1. B in place of one Ru atom 0.3 Å below the Ru(10-11) surface: RPBE on rescaled rev-vdW-DF2 geometries (remark: the same calculation in rev-vdW-DF2 missed its lab check on pure metals) substitutional impurity formation energy (μ_B set by gaseous BH3 minus 3/2 H2, μ_Ru by bulk solid Ru) -0.45 eV, E_segr from a like site at 4.4 Å depth to this site (negative if exothermic) -1.48 eV
2. Si-terminated NbSi2(10-12) with one Si atom in the surface plane replaced by Ni, Ni does not stay on-site when relaxed: BEEF-vdW on rescaled rev-vdW-DF2 geometries (remark: the same calculation in rev-vdW-DF2 missed its lab check on pure metals) E_f(Ni_Si) referenced to solid Si and FM bulk Ni 1.18 eV, E_segr from a like site at 4.1 Å depth to this site (negative if exothermic) -0.13 eV
3. N in place of one Si atom 2.5 Å below the Si-terminated tetragonal MoSi2(112) surface: rev-vdW-DF2 (remark: this method missed its lab check on pure metals; metastable, as a structure with a displaced host atom lies lower) substitutional impurity formation energy (μ_N set by gaseous NH3 minus 3/2 H2, μ_Si by bulk solid Si) 2.59 eV, E_segr from a like site at 4.4 Å depth to this site (negative if exothermic) -1.22 eV
4. single hafnium solute atom on a substitutional site 3.8 Å below the (100) surface of iridium: r2SCAN+rVV10 on rescaled rev-vdW-DF2 geometries (remark: the same calculation in rev-vdW-DF2 missed its lab check on pure metals; the real surface reconstructs, unlike this one) energy to replace one iridium atom with hafnium using the elemental solids as reservoirs -2.43 eV
5. single silicon solute atom on a substitutional site 2.5 Å below the (111) surface of molybdenum: BEEF-vdW on rescaled rev-vdW-DF2 geometries (remark: the same calculation in rev-vdW-DF2 missed its lab check on pure metals; run without spin, though it may be magnetic) energy to replace one molybdenum atom with silicon using the elemental solids as reservoirs -0.07 eV, E_segr from a like site at 5.2 Å depth to this site (negative if exothermic) 0.04 eV
6. substitutional Mg at the Si site 4.4 Å below the Co/Si-terminated CoSi(100) surface: rev-vdW-DF2 (remark: this method missed its lab check on pure metals; the clean slab may be magnetic) energy to replace one silicon atom with magnesium using the elemental solids as reservoirs 1.33 eV
7. substitutional Cu at the Al site 2.1 Å below the Al/Ni-terminated NiAl(110) surface: RPBE on rescaled rev-vdW-DF2 geometries (remark: the same calculation in rev-vdW-DF2 missed its lab check on pure metals) energy to replace one aluminum atom with copper using the elemental solids as reservoirs 1.21 eV, E_segr from a like site at 4.2 Å depth to this site (negative if exothermic) 0.16 eV
8. Ti in place of one Ni atom in the top plane of the ferromagnetic Ni(100) surface: rev-vdW-DF2 (remark: this method missed its lab check on pure metals) E_sub (Ti from Ti(s), Ni to FM Ni(s)) -1.56 eV, E_segr from a like site at 5.2 Å depth to this site (negative if exothermic) 0.02 eV
9. Al in place of one Co atom 0.2 Å below the Al/Co-terminated CoAl(110) surface: r2SCAN+rVV10 on rescaled rev-vdW-DF2 geometries (remark: the same calculation in rev-vdW-DF2 missed its lab check on pure metals; the slab may have a lower magnetic state) E_sub (Al from Al(s), Co to FM Co(s)) -0.24 eV, E_segr from a like site at 4.1 Å depth to this site (negative if exothermic) -1.98 eV
10. P in place of one Si atom in the top plane of the Si-terminated tetragonal WSi2(112) surface: rev-vdW-DF2 (remark: this method missed its lab check on pure metals) substitutional impurity formation energy (μ_P set by gaseous PH3 minus 3/2 H2, μ_Si by bulk solid Si) -0.67 eV, E_segr from a like site at 4.4 Å depth to this site (negative if exothermic) -0.38 eV
11. Ru-substituted IrAl(110) (one Al replaced in the terminating Al/Ir plane): RPBE on rescaled rev-vdW-DF2 geometries (remark: the same calculation in rev-vdW-DF2 missed its lab check on pure metals) energy to replace one aluminum atom with ruthenium using the elemental solids as reservoirs 3.08 eV, E_segr from a like site at 4.4 Å depth to this site (negative if exothermic) -0.88 eV
12. rhodium in place of an ruthenium atom in amorphous Ru70Ta30, mean of the per-site values: RPBE on r2SCAN geometries (remark: not checked against measurements; a learned potential made the glass) energy of substitution with Rh and Ru chemical potentials taken from the bulk elements -0.27 eV
13. substitutional C at the Ni site 4.0 Å below the Ni/Si-terminated NiSi(111) surface, shortest axis b, longest axis c, carbon relaxes out of the lattice site: BEEF-vdW on rescaled rev-vdW-DF2 geometries (remark: the same calculation in rev-vdW-DF2 missed its lab check on pure metals) C-for-Ni replacement energy (reservoirs: gaseous CH4 minus 2 H2, ferromagnetic bulk Ni) 4.15 eV
14. Ru_Si in PtSi(011) (Si termination, depth 5.1 Å), shortest axis b, longest axis c, ruthenium relaxes out of the lattice site: r2SCAN+rVV10 on rescaled rev-vdW-DF2 geometries (remark: the same calculation in rev-vdW-DF2 missed its lab check on pure metals) energy to replace one silicon atom with ruthenium using the elemental solids as reservoirs 2.64 eV
15. In_Si in TaSi2(10-12) (Si termination, depth 4.2 Å): r2SCAN+rVV10 on rescaled rev-vdW-DF2 geometries (remark: the same calculation in rev-vdW-DF2 missed its lab check on pure metals) substitutional impurity formation energy (μ_In set by gaseous InH3 minus 3/2 H2, μ_Si by bulk solid Si) -0.07 eV
16. Ru in place of one Ti atom 3.8 Å below the Si/Ti-terminated Ti5Si3(0001) surface: r2SCAN+rVV10 on rescaled rev-vdW-DF2 geometries (remark: the same calculation in rev-vdW-DF2 missed its lab check on pure metals; the slab may have a lower magnetic state) energy to replace one titanium atom with ruthenium using the elemental solids as reservoirs -0.15 eV
17. Zn substituting for one Al atom at a depth of 5.5 Å in Al-terminated γ-TiAl(110), Miller indices refer to the four-atom cell: r2SCAN+rVV10 on rescaled rev-vdW-DF2 geometries (remark: the same calculation in rev-vdW-DF2 missed its lab check on pure metals; the slab may have a lower magnetic state) energy to replace one aluminum atom with zinc using the elemental solids as reservoirs 0.45 eV
18. Ge_Sc in ScSi(010) (Sc termination, depth 4.8 Å), axes c < a < b: rev-vdW-DF2 (remark: this method missed its lab check on pure metals; run without spin, though it may be magnetic) energy to replace one scandium atom with germanium using the elemental solids as reservoirs 3.13 eV
19. substitutional Nb at the Al site 4.9 Å below the Al/Sc-terminated Al3Sc(111) surface: r2SCAN+rVV10 on rescaled rev-vdW-DF2 geometries (remark: the same calculation in rev-vdW-DF2 missed its lab check on pure metals) energy to replace one aluminum atom with niobium using the elemental solids as reservoirs 1.22 eV
20. Cu_Si in CoSi2(111) (Si termination, depth 1.5 Å), Cu does not stay on-site when relaxed: r2SCAN+rVV10 on rescaled rev-vdW-DF2 geometries (remark: the same calculation in rev-vdW-DF2 missed its lab check on pure metals; the thin clean slab is slightly more stable with its upper planes slid) energy to replace one silicon atom with copper using the elemental solids as reservoirs 1.20 eV, E_segr from a like site at 6.1 Å depth to this site (negative if exothermic) -0.28 eV
21. Sn in place of one Rh atom 3.7 Å below the Rh(100) surface: rev-vdW-DF2 (remark: this method missed its lab check on pure metals) substitutional energy of Sn at the Rh site (reference states: crystalline α-Sn and Rh) -0.46 eV
22. Cu(111) with one top-layer Cu atom replaced by Mo: rev-vdW-DF2 (remark: this method missed its lab check on pure metals; magnetic, but relaxed without spin) energy to replace one copper atom with molybdenum using the elemental solids as reservoirs 2.29 eV, E_segr from a like site at 4.1 Å depth to this site (negative if exothermic) 0.44 eV
23. Sb in place of one Si atom 4.6 Å below the Si-terminated NiSi2(111) surface: BEEF-vdW on rescaled rev-vdW-DF2 geometries (remark: the same calculation in rev-vdW-DF2 missed its lab check on pure metals) substitutional impurity formation energy (μ_Sb set by gaseous SbH3 minus 3/2 H2, μ_Si by bulk solid Si) 0.41 eV
24. I in place of one Si atom 5.1 Å below the Si-terminated C49-TiSi2(021) surface, axes a < c < b: RPBE on rescaled rev-vdW-DF2 geometries (remark: the same calculation in rev-vdW-DF2 missed its lab check on pure metals; the real surface would probably be partly covered by its own adatoms) substitution energy ΔE_sub (I source: HI gas minus 0.5 H2, Si sink: solid Si) 3.69 eV
25. phosphorus in place of an tantalum atom in amorphous Ta2N, mean of the per-site values: DFT-r2SCAN (remark: not checked against measurements; a learned potential made the glass) energy of substitution with P and Ta chemical potentials taken from the bulk elements 1.02 eV
26. Mo in place of one W atom in the top plane of the W(100) surface: r2SCAN+rVV10 on rescaled rev-vdW-DF2 geometries (remark: the same calculation in rev-vdW-DF2 missed its lab check on pure metals) energy to replace one tungsten atom with molybdenum using the elemental solids as reservoirs -0.44 eV, E_segr from a like site at 4.6 Å depth to this site (negative if exothermic) -0.39 eV
27. molybdenum in place of an ruthenium atom in amorphous Ru46W28N26, mean of the per-site values: PBEsol on r2SCAN geometries (remark: not checked against measurements; a learned potential made the glass; only 2 sites gave a value) energy of substitution with Mo and Ru chemical potentials taken from the bulk elements -0.58 eV
28. Nb(110) with one top-layer Nb atom replaced by Mg: rev-vdW-DF2 (remark: this method missed its lab check on pure metals) energy to replace one niobium atom with magnesium using the elemental solids as reservoirs -0.18 eV, E_segr from a like site at 4.6 Å depth to this site (negative if exothermic) -1.01 eV
29. O in place of one Si atom 3.2 Å below the Si-terminated Mo3Si(110) surface, O relaxes off the site: r2SCAN+rVV10 on rescaled rev-vdW-DF2 geometries (remark: the same calculation in rev-vdW-DF2 missed its lab check on pure metals) formation energy of substitutional O on the Si site relative to H2O(g) − H2(g) and Si(s) 4.12 eV
30. Cl substituting for one Ti atom at a depth of 1.3 Å in Al-terminated Al3Ti(110), Cl does not stay on-site when relaxed: RPBE on rescaled rev-vdW-DF2 geometries (remark: the same calculation in rev-vdW-DF2 missed its lab check on pure metals; metastable, as the impurity lies lower away from the site) substitution energy ΔE_sub (Cl source: HCl gas minus 0.5 H2, Ti sink: solid Ti) 1.95 eV, E_segr from a like site at 4.0 Å depth to this site (negative if exothermic) -1.54 eV
31. copper in place of an tungsten atom in amorphous WSi2, mean of the per-site values: DFT-r2SCAN (remark: not checked against measurements; a learned potential made the glass) energy of substitution with Cu and W chemical potentials taken from the bulk elements 1.04 eV
32. copper in place of an nickel atom in amorphous Ni50Ta50, mean of the per-site values: RPBE on r2SCAN geometries (remark: not checked against measurements; a learned potential made the glass; only 2 sites gave a value) energy of substitution with Cu and Ni chemical potentials taken from the bulk elements 0.63 eV